Compound & System & Theory & Remark & Energy barrier from the initial state to the transition state [eV] & Energy of reaction (final minus initial state) [eV] \\
\hline
near-interface Ge dangling-bond defect backed by one Ge and two Si at SiO₂ on relaxed Si₀.₅Ge₀.₅(001) & 0.5 Å into the Si0.5Ge0.5 from interface 2, total charge +1, reaction: Ge-H + H in a bond of the channel → bare Ge + H2 & DFT-HSE06 & one path at one site in one model; the reactants have a lower arrangement; this method missed its lab check & 0.92 & 0.10 \\